(021)-oriented In$_{5}$Bi$_{2}$Te surface (Cm, No. 8) by RPBE (remark: perhaps lowered by a distortion) -> E$_{surf}$ 0.18 J/m2
Sc$_{30}$Ta$_{6}$N$_{35}$S (Cm, No. 8), no spin by r²SCAN -> calculated density 6.05 g/cm³, cohesive energy 6.76 eV/atom, density of states at the Fermi level 0.208 per eV per atom
CaZr(BO$_{3}$)$_{2}$ (R$\bar{3}$, No. 148) by HSE06 -> theoretical minimum direct band gap 6.29 eV
Rh5Pt2 (C2/m) by r²SCAN -> incompressibility 281 GPa
cubic CdS (F$\bar{4}$3m, No. 216), interstitial N atom (N$_{\mathrm{i}}$) by the study of a defect (r²SCAN, against HSE06's band edges) -> E$_{form}$ (mid-gap Fermi level, growth conditions favoring the defect) 4.13 eV, energy to form the interstitial from its elemental reservoir at a mid-gap Fermi level 3.10 eV
BaIn$_{2}$Te$_{4}$ (Cccm, No. 66) by HSE06 -> theoretical minimum direct band gap 1.83 eV, theoretical band gap including spin-orbit coupling 1.39 eV
BeSnAsP (Cc, No. 9), Ga dopant on a Sn site (GaSn) by a hydrogen-like model (on r²SCAN's band mass) (remark: a hydrogen-like estimate) -> acceptor transition level relative to the valence band maximum 0.03 eV, deepest defect energy level (above the VBM or below the CBM, whichever is closer) 0.03 eV
(010)-oriented Ca$_{4}$LuO(BO$_{3}$)$_{3}$ surface (Cm, No. 8) by r²SCAN (remark: from the mean of two faces 0.8 eV apart; a learned potential puts a cut that couldn't be used 0.33 J/m² lower) -> E$_{vac}$ − E$_{CBM}$ (semilocal DFT) 1.12 eV, semilocal ionization energy 6.24 eV
Ta$_{2}$Mn$_{3}$Si (P6$_{3}$/mmc, No. 194) by r²SCAN -> energy cost of the most favourable interchange of two atoms of different species 0.51 eV
CaCu$_{2}$Al$_{3}$ (P6/mmm, No. 191) by r²SCAN with the RPA's correction -> RPA-corrected mean E$_{vac}$ for a set of vacancies 1.20 eV
RhPSe (P2$_{1}$3, No. 198) by HSE06 -> theoretical band-gap energy 1.85 eV
(301)-oriented Ni$_{4}$Pt$_{5}$ surface (I4/mmm, No. 139) by r²SCAN -> E$_{surf}$ 1.74 J/m2